Calculated properties

| Formula | Functional | Remark | Result |
|---|---|---|---|
| R-3c Al2O3(0001) on P-3m1 SrMg2N2(0001) | r2SCAN+rVV10 | - | work of separation 2.24 J/m²; shortest distance across 1.84 Å; interface dipole -0.813 eV |
| P42/mnm MgF2(110) on Fm-3m KCl(110), fit 4 | r2SCAN+rVV10 | - | work of separation 0.664 J/m²; shortest distance across 2.37 Å; interface dipole 2.59 eV |
| P-4m2 AlInAs2(001) [zincblende (100)] on Pnma SrSnO3(010) | r2SCAN+rVV10 | - | work of separation 1.49 J/m²; shortest distance across 2.18 Å; interface dipole -0.0401 eV |
| rhombohedral Ga2O3(01-12) deposited on trigonal BaSb2O6(10-11) | r2SCAN+rVV10 | - | work of separation 1.52 J/m²; shortest distance across 1.87 Å; interface dipole -0.102 eV |
| Fm-3m Li2Se(110) on P4mm PbTiO3(100) | r2SCAN+rVV10 | - | work of separation 0.985 J/m²; shortest distance across 2.07 Å; interface dipole 0.899 eV |
| cubic KF(100) deposited on tetragonal Ba2CaWO6(001) | r2SCAN+rVV10 | - | work of separation 0.610 J/m²; shortest distance across 2.20 Å; interface dipole -2.03 eV |
| cubic AgCl(110) deposited on cubic SiGe(110) | r2SCAN+rVV10 | - | work of separation 1.51 J/m²; shortest distance across 2.16 Å; interface dipole 0.200 eV |
| orthorhombic NiSb2(101) deposited on tetragonal ZnSb2O6(100) | r2SCAN+rVV10 | this method failed a lab check: work of separation | work of separation 0.958 J/m² |
| P63/mmc Zr3Al3C5(0001) on F-43m AlSb(111)B | r2SCAN+rVV10 | this method failed a lab check: work of separation | work of separation 1.60 J/m² |
| cubic NaCl(100) deposited on tetragonal La2O2Te(102) | r2SCAN+rVV10 | - | work of separation 0.627 J/m²; shortest distance across 2.34 Å; interface dipole 0.190 eV |
| hexagonal WN(10-10) deposited on hexagonal AlN(10-10) | r2SCAN+rVV10 | this method failed a lab check: work of separation | work of separation 1.51 J/m² |
| P42/nmc Nb4O5(100) on Fm-3m NaCl(100), fit 2 | r2SCAN+rVV10 | this method failed a lab check: work of separation | work of separation 0.604 J/m² |
| rhombohedral AlF3(10-14) deposited on cubic CsHgF3(100) | r2SCAN+rVV10 | - | work of separation 0.982 J/m²; shortest distance across 1.77 Å; interface dipole 3.09 eV |
| Fm-3m Ni(100) on Fm-3m NaCl(100) | r2SCAN+rVV10 | this method failed a lab check: work of separation | work of separation 0.517 J/m² |
| orthorhombic Ag3Sn(100) deposited on orthorhombic CaNb2O6(100) | r2SCAN+rVV10 | this method failed a lab check: work of separation | work of separation 0.587 J/m² |
| R-3 CaPdF6(11-20) on R-3c InF3(11-20), fit 2 | r2SCAN+rVV10 | - | work of separation 1.48 J/m²; shortest distance across 2.15 Å; interface dipole -0.476 eV |
| P6/mmm MgB2(0001) on Fm-3m SrO(100) | r2SCAN+rVV10 | this method failed a lab check: work of separation | work of separation 1.68 J/m² |
| hexagonal BN(0001) deposited on monoclinic As2Se3(010) | r2SCAN+rVV10 | - | work of separation 0.293 J/m²; shortest distance across 3.21 Å; interface dipole -0.228 eV |
| hexagonal HfB2(10-11) deposited on orthorhombic Pd3S(001) | r2SCAN+rVV10 | - | work of separation 3.35 J/m²; shortest distance across 2.21 Å; contact potential -0.810 eV |
| rhombohedral HgIn(10-14) deposited on orthorhombic AlGaN2(110) [wurtzite (10-10)], coincidence cell 2 | r2SCAN+rVV10 | this method failed a lab check: work of separation | work of separation 1.26 J/m² |
| cubic MgAl2O4(110) deposited on cubic CoAl2O4(110) | r2SCAN+rVV10 | - | work of separation 4.80 J/m²; shortest distance across 1.91 Å; interface dipole -1.02 eV |
| hexagonal Hf5Ge3(10-10) deposited on rhombohedral MoS2(0001) | r2SCAN+rVV10 | this method failed a lab check: work of separation | work of separation 1.91 J/m² |
| cubic Ta(100) deposited on orthorhombic Pd3B(110), coincidence cell 3 | r2SCAN+rVV10 | - | work of separation 4.91 J/m²; shortest distance across 2.32 Å; contact potential -1.11 eV |
| Fm-3m CsF(100) on Ia-3 Y2O3(110) | r2SCAN+rVV10 | - | work of separation 0.803 J/m²; shortest distance across 2.22 Å; interface dipole -1.42 eV |
| cubic SrF2(110) deposited on orthorhombic K2SO4(100), coincidence cell 2 | r2SCAN+rVV10 | - | work of separation 0.546 J/m²; shortest distance across 2.42 Å; interface dipole 0.724 eV |
| Fm-3m Li2Te(110) on P63mc CdSe(10-10) | r2SCAN+rVV10 | - | work of separation 0.361 J/m²; shortest distance across 2.60 Å; interface dipole -0.575 eV |
| P63/mmc Nb4AlC3(0001) on P63mc AlN(0001)A | r2SCAN+rVV10 | this method failed a lab check: work of separation | work of separation 4.01 J/m² |
| hexagonal GaN(10-10) deposited on orthorhombic Al4CO4(110) | r2SCAN+rVV10 | - | work of separation 1.49 J/m²; shortest distance across 1.97 Å; interface dipole -0.690 eV |
| tetragonal TiH2(101) deposited on orthorhombic MgGeN2(100) | r2SCAN+rVV10 | this method failed a lab check: work of separation | work of separation 2.37 J/m² |
| Fm-3m ScS(100) on R-3c Ti2O3(01-12) | r2SCAN+rVV10 | - | work of separation 1.82 J/m²; shortest distance across 2.10 Å; contact potential -0.208 eV |
| hexagonal NiAs(10-10) deposited on cubic CaS(100) | r2SCAN+rVV10 | this method failed a lab check: work of separation | work of separation 0.473 J/m² |
| TiO2(100) [P4_2/mnm] deposited on hexagonal Si3N4(11-20), coincidence cell 3 | r2SCAN+rVV10 | - | work of separation 2.26 J/m²; shortest distance across 1.63 Å; interface dipole -2.11 eV |